DFT results

According to ωB97M-V//PBE0-D3(BJ), the gas-phase reaction InCl2(OSiH3) → InCl(OSiH3) + Cl (remark: not checked against measurements) has a bond dissociation enthalpy at 298 K of 363.9 kJ/mol, a Gibbs energy of reaction at 298 K and 1 bar of 324 kJ/mol, a Gibbs energy of reaction at 500 K and 1 bar of 295 kJ/mol and a Gibbs energy of reaction at 700 K and 1 bar of 267 kJ/mol.
At the CCSD(T)//PBE0-D3(BJ) level, the gas-phase reaction SF2 → SF + F (remark: not checked against measurements) shows a bond dissociation enthalpy at 298 K of 367.1 kJ/mol.
According to CCSD(T)//PBE0-D3(BJ), the gas-phase reaction AgI → Ag + I has a bond dissociation enthalpy at 298 K of 231.0 kJ/mol.
According to CCSD(T)//PBE0-D3(BJ), the gas-phase reaction Zr(iPr)4 → Zr(iPr)3 + iPr (remark: not checked against measurements) has a bond dissociation enthalpy at 298 K of 276.6 kJ/mol.
According to r2SCAN-D4//PBE0-D3(BJ), the gas-phase reaction CuCl(C2H4) → CuCl + C2H4 (remark: this method missed its lab check) has a bond dissociation enthalpy at 298 K of 198.6 kJ/mol.
According to PBE0-D3(BJ), the gas-phase reaction SiCp(OMe)3 → Si(OMe)3 + Cp (remark: not checked against measurements) has a bond dissociation enthalpy at 298 K of 320.9 kJ/mol and a reaction entropy at 298 K and 1 bar of 199 J/(mol K).
At the r2SCAN-D4//PBE0-D3(BJ) level, the gas-phase reaction Se(NMe2)2 → Se(NMe2) + NMe2 (remark: not checked against measurements) shows a bond dissociation enthalpy at 298 K of 154.6 kJ/mol.
At the CCSD(T)//PBE0-D3(BJ) level, the gas-phase reaction SnMe2(OH)2 → SnMe2(OH) + OH (remark: not checked against measurements) shows a bond dissociation enthalpy at 298 K of 401.5 kJ/mol.
At the CCSD(T)//PBE0-D3(BJ) level, the gas-phase reaction In(OiPr)3 → In(OiPr)2 + OiPr (remark: not checked against measurements) shows a bond dissociation enthalpy at 298 K of 316.3 kJ/mol.
According to CCSD(T)//PBE0-D3(BJ), the gas-phase reaction BiH2(NMe2) → BiH2 + NMe2 (remark: not checked against measurements) has a bond dissociation enthalpy at 298 K of 170.5 kJ/mol.
At the r2SCAN-D4//PBE0-D3(BJ) level, the gas-phase reaction Y(OMe)3 → Y(OMe)2 + OMe (remark: not checked against measurements) shows a bond dissociation enthalpy at 298 K of 432.5 kJ/mol.
According to ωB97M-V//PBE0-D3(BJ), the gas-phase reaction SiMe3(vinyl) → SiMe3 + vinyl (remark: not checked against measurements) has a bond dissociation enthalpy at 298 K of 426.5 kJ/mol, a Gibbs energy of reaction at 298 K and 1 bar of 374 kJ/mol, a Gibbs energy of reaction at 500 K and 1 bar of 338 kJ/mol and a Gibbs energy of reaction at 700 K and 1 bar of 302 kJ/mol.